First-principles data

[DFT (r2SCAN)] Ba2O (No. 129), (101) slab: surface energy = 0.29 J/m^2
[r²SCAN+rVV10] La3ZnO (No. 63), (010) slab: surface energy = 0.96 J/m^2
[DFT (r2SCAN)] Co3Ga2 (No. 123), (103) slab: surface energy = 1.93 J/m^2
[DFT (r2SCAN)] Cu3Cd2O5 (No. 65), (001) slab (remark: may be polar): surface energy = 1.13 J/m^2
[DFT (r2SCAN)] Ca2Au5Zn5 (No. 47), (001) slab: surface energy = 0.92 J/m^2
[r²SCAN+rVV10] Zr2Se (No. 194), (10-10) slab: surface energy = 1.73 J/m^2
[DFT (r2SCAN)] LiGdCu2Sb2 (No. 164), (0001) slab: surface energy = 0.36 J/m^2
[DFT (r2SCAN)] Sr3B2S6 (No. 15), (001) slab: surface energy = 0.32 J/m^2
[DFT (r2SCAN)] Ca5Au3 (I4/mcm), (102) surface: surface energy = 0.63 J/m^2
[DFT (r2SCAN)] ZnAlSbTe (R3m), (01-15) surface (remark: may be polar): surface energy = 0.67 J/m^2
[DFT (r2SCAN)] Ba6Si2O (No. 14), (100) slab (remark: perhaps lowered by a distortion): surface energy = 0.49 J/m^2
[DFT (r2SCAN)] Ni3CoO6 (No. 148), (01-18) slab: surface energy = 1.45 J/m^2